Computed values

Li₃Sb₂Sm (P3̄m1), Sm_{Li}, 1a site, fractional coordinates 0, 0, 0, growth limit where the defect forms most readily / r2SCAN with HSE06 band edges (remark: further charges may be stable) / formation energy at the VBM for charge state +2 0.56 eV / formation energy at the VBM for charge state +1 0.55 eV
As₂MgSe₄ (R3̄m) / r2SCAN+rVV10 / E_exfol 19.5 meV Å⁻² / E_exfoliation 35 meV/atom / ionization potential of the 2D sheet 5.54 eV / 1L electron affinity 4.45 eV
CaCuSSe₂Y (011) surface (Cmcm), terminated by Cu over Se, from the bulk band edges / DFT (r2SCAN) / valence band maximum below the vacuum level 5.63 eV
CeB2C (R-3m), (10-11) surface, ending in half a plane of B2C over Ce / DFT (r2SCAN) / Δz of surface B (positive away from the slab center) -0.30 Å / Δz of surface C (positive away from the slab center) 0.02 Å
alpha-tin monosulfide (101) surface, terminated by Sn over Sn and S / r2SCAN+rVV10 / specific surface energy 0.38 J m-2
HgMg₂Se₃ (Cc), Li_{Hg} / r2SCAN+rVV10 with HSE06 band edges (remark: further charges may be stable) / number of unpaired electrons in the 0 charge state 1 / number of unpaired electrons in the -1 charge state 0.00
NaS₄TaTl₂ (Pmn2₁) / r2SCAN+rVV10 / average volume per atom 29.3 A^3/atom
Cl₆Cu₂Pt (R3̄) / r2SCAN+rVV10 / E_exfol 18.5 meV Å⁻² / E_exfoliation 68 meV/atom / ionization potential of the 2D sheet 6.30 eV
elpasolite Cl₆Cs₂KTb (110) surface, terminated by 2 Cl over Cs₂KTbCl₂, from the bulk band edges / hybrid DFT (HSE06) (remark: 4f levels left out) / E_vac − E_CBM 1.29 eV
FeLa₃MnS₇ (101̄0) surface (P6₃), terminated by a half-occupied layer of Mn over S, from the bulk band edges / hybrid DFT (HSE06) / E_vac − E_CBM 3.03 eV
Fe₃O₁₄P₄Sr (100) surface (P2₁/c), terminated by O (out of PO) over a half-occupied layer of Sr, P (out of PO) and O, from the bulk band edges / r2SCAN+U / valence band maximum below the vacuum level 5.65 eV
La₂LiO₆Os (001) surface (P2₁/c), terminated by a half-occupied layer of La₂O₂ over 2 O, LiOs, 2 O, La₂O₂ and 2 O / DFT (r2SCAN) / m_loc of the uppermost Os sites 1.25 μB
aluminum nitride (AlN), migration of the lanthanum interstitial, +3 charge state / DFT (r2SCAN) (remark: In r2SCAN a form with the displaced host atom further from the guest, or the host further rearranged, lies up to 1.0 eV below the lowest compact form; this method missed its lab check) / hopping barrier within the (0 0 1) plane 1.63 eV
A-type yttrium oxide (101̄1) surface, terminated by a half-occupied layer of O over Y, from the bulk band edges / hybrid DFT (HSE06) / E_vac − E_CBM 1.10 eV; vs experiment: Y2O3 (Ia-3): electron affinity = 1.84 eV
2H-tungsten diselenide, Se_{W} / DD-RSH-CAM / zero-phonon line energy E_ZPL for capture of a hole by the defect with charge -1 0.90 eV / Franck–Condon shift for hole capture at charge -1 0.03 eV / free-to-bound emission peak (radiative hole capture, initial q = -1) 0.87 eV / spectral width of the emission at T = 300 K (h⁺ capture, initial q = -1) 0.10 eV
Mg₃N₄W (Pmn2₁), Mg_{W} / hybrid DFT (HSE06) / (3−/4−) transition level above the valence band 3.97 eV / (3−/4−) transition level below the conduction band 0.86 eV
CrB-type CoTh (001) surface, terminated by CoTh over CoTh / DFT (r2SCAN) / specific surface energy 1.55 J m-2
AgCaLaTe₃ (P2₁/m), N_{Te}, 2e (0.58, 0.25, 0.34) / DD-RSH-CAM / (+/−) transition level above the valence band 0.33 eV / (+/−) transition level below the conduction band 1.05 eV
HLaPo (P6̄m2), Liᵢ, growth conditions giving the lowest defect formation energy / r2SCAN with HSE06 band edges / defect formation energy with EF halfway between the VBM and CBM -0.65 eV
rhombohedral silver bismuth selenide (101̄1) surface (R3̄m), terminated by a half-occupied layer of Bi over Se, from the bulk band edges / DFT (r2SCAN) / valence band maximum below the vacuum level 4.21 eV
MgO₃V (101) surface (Cmcm), terminated by MgO3V over MgO3V, from the bulk band edges / r2SCAN+U / valence band maximum below the vacuum level 5.07 eV
Cr₂GaV (100) surface (Ama2), terminated by a half-occupied layer of Cr over VCrGa, pattern: 2 of 2 that end so / DFT (r2SCAN) / specific surface energy 2.01 J m-2
W(S₁₋ₓTeₓ)₂ (x = 0.0605) (R3m), statistically disordered mixed crystal / r2SCAN+rVV10 / average volume per atom 18.7 A^3/atom
Ba2CaBi2 (Cmc21), interstitial Bi, in the growth that favours it most / r2SCAN+rVV10 with HSE06 band edges / formation energy at the VBM for charge state +3 1.09 eV / formation energy at the VBM for charge state +2 1.06 eV / formation energy at the VBM for charge state +1 1.14 eV / formation energy at the VBM for charge state 0 1.80 eV / formation energy at the VBM for charge state -1 2.48 eV / formation energy at the VBM for charge state -2 4.34 eV
Hf₃O₁₂Y₄ (P1̄), Hfᵢ / r2SCAN with HSE06 band edges (remark: further charges may be stable) / (0/−) acceptor level above the valence band 5.22 eV / (0/−) acceptor level below the conduction band 0.90 eV
ZnRh2O4 (Fd-3m), Zn vacancy, in the growth that favours it most / r2SCAN with HSE06 band edges / formation energy at the VBM for charge state -2 4.06 eV
AgNO₅Te (110) surface (Pbcn), terminated by Ag over 2 O / DFT (r2SCAN) / half the trace of the surface stress tensor (tensile positive) 0.1 N/m
Li₃NaO₄Si (I4₁/a), Mg_{Li}, 16f (0.03, 0.09, 0.56), growth conditions giving the lowest defect formation energy / r2SCAN with HSE06 band edges (remark: further charges may be stable) / defect formation energy with EF halfway between the VBM and CBM -0.50 eV
MnS₅Zn₄ (010) surface (Cm), terminated by MnS5Zn4 over MnS5Zn4 / DFT (r2SCAN) / computed Eg(surface) 2.58 eV
samarium oxyfluoride (SmOF) (R3̄m), O_{F} / r2SCAN with HSE06 band edges (remark: 4f levels left out) / (0/−) acceptor level above the valence band 1.12 eV / (0/−) acceptor level below the conduction band 5.12 eV
CuLiSe₂Tl₂ (Ibam) / r2SCAN+rVV10 / 1L electron affinity 2.56 eV / overall nucleus-to-nucleus thickness of the 2D sheet 5.88 Å / bulk layer spacing d 8.24 Å / shortest interlayer contact 3.82 Å
CdSb-type zinc monoarsenide, V_{As}, growth conditions giving the lowest defect formation energy / r2SCAN with HSE06 band edges / formation energy at the VBM for charge state +1 1.67 eV / formation energy at the VBM for charge state -1 2.24 eV / formation energy at the VBM for charge state -2 2.62 eV / formation energy at the VBM for charge state -3 3.07 eV